Relaxed structures from a DFT study of a free-standing (011) film of 8 cation layers cut from polar orthorhombic (Pca21) ZrO2; polar axis c, with 1 × (O replaced by 2 Cl) on each face per 38 Å² cell, faces named by its polarization as cut

They can include metastable forms, forms that only their symmetry keeps from distorting, and reference structures, such as a clean host or a free molecule. Many lattices were held, and may come from another functional. Learned potentials proposed many of the starting structures, and made any amorphous part.

A film (4 Cl, 30 O and 16 Zr atoms), relaxed in r2SCAN+rVV10:
50
Lattice="5.2732 0 0 0 7.1749 0 0 0 31.3" pbc="T T F"
Cl 0.688 6.911 7.001
Cl 3.744 4.788 8.597
O 1.652 1.737 9.255
O 4.406 1.66 9.341
Zr 0.461 0.03 9.354
Zr 0.425 3.352 9.607
O 1.156 5.248 9.68
Zr 3.055 1.641 10.841
O 4.323 6.839 10.981
O 1.745 0.013 11.148
O 1.801 3.322 11.249
O 4.413 3.49 11.168
Zr 2.698 5.283 11.161
O 3.696 1.539 12.842
O 1.166 5.27 12.8
Zr 0.014 7.01 12.922
Zr 0.134 3.45 13.033
O 3.782 5.244 12.959
O 0.976 1.606 13.165
Zr 2.645 1.612 14.618
O 1.694 3.483 14.633
O 4.286 3.421 14.742
Zr 2.733 5.248 14.729
O 4.295 6.998 14.729
O 1.639 6.963 14.796
O 3.685 1.597 16.471
O 1.055 1.686 16.487
Zr 5.199 3.386 16.607
O 1.001 5.133 16.581
O 3.663 5.263 16.567
Zr 0.026 7.019 16.586
O 1.656 7.016 18.115
Zr 2.623 1.619 18.205
O 4.087 3.382 18.293
Zr 2.469 5.142 18.26
O 4.256 7.135 18.395
O 1.442 3.34 18.495
O 3.582 5.135 20.041
O 3.526 1.75 20.138
O 0.919 5.385 20.121
Zr 4.967 3.369 20.311
Zr 4.757 7.024 20.364
O 0.8 1.408 20.478
Zr 2.286 5.124 21.672
O 3.182 7.02 21.71
Zr 2.346 1.827 21.934
O 1.059 3.475 21.865
O 3.608 3.515 21.929
Cl 0.521 6.507 22.916
Cl 2.596 1.71 24.299

A film (4 Cl, 30 O and 16 Zr atoms), relaxed in r2SCAN+rVV10:
50
Lattice="5.2732 0 0 0 7.1749 0 0 0 31.3" pbc="T T F"
Cl 0.745 6.907 6.997
Cl 3.8 4.788 8.594
O 1.708 1.733 9.25
O 4.462 1.657 9.335
Zr 0.515 0.026 9.35
Zr 0.483 3.348 9.604
O 1.211 5.244 9.673
Zr 3.11 1.638 10.835
O 4.38 6.838 10.979
O 1.803 0.008 11.142
Zr 2.752 5.28 11.149
O 1.859 3.321 11.24
O 4.469 3.485 11.162
O 3.743 1.537 12.839
O 1.216 5.265 12.797
Zr 0.066 7.008 12.929
Zr 0.174 3.451 13.033
O 3.833 5.24 12.953
O 1.021 1.608 13.149
Zr 2.681 1.608 14.604
O 1.734 3.479 14.63
O 4.325 3.419 14.739
Zr 2.765 5.245 14.707
O 4.325 6.997 14.727
O 1.669 6.961 14.774
O 3.701 1.6 16.469
O 1.066 1.678 16.481
Zr 5.214 3.385 16.621
O 1.003 5.14 16.572
O 3.669 5.255 16.563
Zr 0.033 7.02 16.595
O 1.647 7.017 18.128
Zr 2.621 1.621 18.19
Zr 2.471 5.145 18.244
O 4.094 3.379 18.304
O 4.245 7.129 18.393
O 1.448 3.343 18.467
O 3.538 5.137 20.046
O 3.478 1.744 20.14
O 0.869 5.372 20.129
Zr 4.924 3.369 20.335
Zr 4.713 7.022 20.372
O 0.747 1.415 20.494
Zr 2.235 5.125 21.671
O 3.137 7.018 21.716
Zr 2.3 1.822 21.939
O 1.016 3.474 21.887
O 3.562 3.513 21.931
Cl 0.478 6.516 22.92
Cl 2.567 1.704 24.303
